Crystal, Space group, Theory, vt (polycrystal) [km s⁻¹], Debye temperature from elastic wave velocities [K]
Bi3Sb5P6Se2, "Cm, no. 8", PET-OMat-S (machine-learned potential), 1.651, 184.8
PdNiPtSi2, "Pmc21, no. 26", HSE06 hybrid DFT, 2.262, 322.0